Calculated properties

Calculations on a freestanding sheet of H₂ZnO₂ (+2% in-plane biaxial strain) with r²SCAN yield a lowest zone-center optical phonon frequency (negative if imaginary) of 220.4 cm^-1.